When monoclinic Sc₅TiGa₆ (C2/m) is calculated with r2SCAN, the average QTAIM atomic volume of Sc is 12.2 Å3, the average QTAIM atomic volume of Ti is 13.3 Å3 and the average QTAIM atomic volume of Ga is 23.8 Å3.

When monoclinic Ca₃Pd₂Ag₄ (C2/m) is calculated with r2SCAN, the average QTAIM atomic volume of Ca is 14.8 Å3, the average QTAIM atomic volume of Pd is 26.9 Å3 and the average QTAIM atomic volume of Ag is 25.2 Å3.

When tetragonal TiFePt₆ (P4/mmm) is calculated with r2SCAN, the average QTAIM atomic volume of Ti is 8.7 Å3, the average QTAIM atomic volume of Fe is 9.7 Å3 and the average QTAIM atomic volume of Pt is 16.7 Å3.

We ran r2SCAN on tetragonal VCoAl₂ (P4/mmm) and found that its average QTAIM atomic volume of V is 14.2 Å3, its average QTAIM atomic volume of Co is 19.4 Å3 and its average QTAIM atomic volume of Al is 8.7 Å3.